Computed values

Formula; Case; Functional; Remark; Result
Ru substituting for Si at the (114)[1-10] symmetric tilt grain boundary in C11b MoSi2; one solute atom per 0.81 nm²; RPBE; not checked against measurements; lowest segregation energy, referenced to a substitutional site in bulk MoSi2 (negative values favour segregation) -3.69 eV
P-for-Mo substitution at the CSL interface of tetragonal MoSi2(110) and TiN(111) (N-terminated); one solute atom per 0.71 nm², matched at 4:9 surface cells, rotated by 0.1°, TiN strained by 0.9% and 0.6%; RPBE; "not checked against measurements; an idealized interface, with no sites tried inside the TiN; the solute relaxes over 1 Å off that site"; lowest segregation energy, referenced to a substitutional site in bulk MoSi2 (negative values favour segregation) -4.69 eV
P_Mo at the coincidence interface of tetragonal MoSi2(110) with α-quartz SiO2(0001) terminated by O; substituting for Mo 0.5 Å from the interface plane, one solute atom per 1.59 nm², matched at 9:7 surface cells, rotated by 19°, SiO2 strained by 4.4% and 4%; r2SCAN meta-GGA; "not checked against measurements; an idealized interface, with no sites tried inside the SiO2; the partner has distorted"; energy change on moving the solute from a substitutional site in bulk MoSi2 to the segregation site -5.77 eV